Within r²SCAN+rVV10, PtSeS (space group P2_1/m, no. 11) is found to have a shear modulus of 31.3 GPa, a Young's modulus of 76.7 GPa, a Poisson ratio of 0.22, a density of 8.43 g/cm³, a hydrostatic bulk modulus of 22.8 GPa and a universal anisotropy index of 6.9.
Ba4BiPO (space group I4mm, no. 107) was studied in r²SCAN+rVV10, where its shear modulus equals 19.2 GPa, its Young's modulus equals 49.4 GPa, its Poisson ratio equals 0.28, its density equals 5.53 g/cm³, its hydrostatic bulk modulus equals 38.2 GPa and its universal anisotropy index equals 0.13.
Experimentally, Tl2SnS3 (C2/m) has a density of 6.3 g/cm³ (monoclinic, calculated from lattice parameters, X-ray density). Within r²SCAN+rVV10, Tl2SnS3 (space group C2/m) is found to have a shear modulus of 10.6 GPa, a Young's modulus of 28.2 GPa, a Poisson ratio of 0.33, a density of 6.36 g/cm³, a hydrostatic bulk modulus of 25.6 GPa and a universal anisotropy index of 4.2.
Experiment gives YCrO3 (Pnma) a density of 5.746 g/cm³ (perovskite, from unit-cell volume) and a bulk modulus of 208.4 GPa. YCrO3 (space group Pnma) was studied in r²SCAN+U, where its shear modulus equals 106 GPa, its Young's modulus equals 272 GPa, its Poisson ratio equals 0.28, its density equals 5.73 g/cm³, its hydrostatic bulk modulus equals 206 GPa and its universal anisotropy index equals 0.13.
intermetallic Mg6Ga5Sn (space group Cmmm, no. 65) was studied in DFT (r2SCAN), where its shear modulus equals 22.0 GPa, its Young's modulus equals 57.9 GPa, its Poisson ratio equals 0.32, its density equals 4.40 g/cm³, its hydrostatic bulk modulus equals 52.1 GPa and its universal anisotropy index equals 0.17.
the strontium nickel vanadium oxide SrNi2V2O8 (space group R-3, no. 148) was studied in r²SCAN+U, where its shear modulus equals 45.3 GPa, its Young's modulus equals 115 GPa, its Poisson ratio equals 0.27, its density equals 4.66 g/cm³, its hydrostatic bulk modulus equals 76.8 GPa and its universal anisotropy index equals 0.65.
Within DFT (r2SCAN), Y3Pt3In2Sn (space group Amm2) is found to have a shear modulus of 48.2 GPa, a Young's modulus of 127 GPa, a Poisson ratio of 0.31, a density of 10.2 g/cm³, a hydrostatic bulk modulus of 113 GPa and a universal anisotropy index of 0.47.
intermetallic WMoRh (space group I4mm, no. 107) was studied in DFT (r2SCAN), where its shear modulus equals 70.1 GPa, its Young's modulus equals 195 GPa, its Poisson ratio equals 0.39, its density equals 14.1 g/cm³, its hydrostatic bulk modulus equals 296 GPa and its universal anisotropy index equals 16.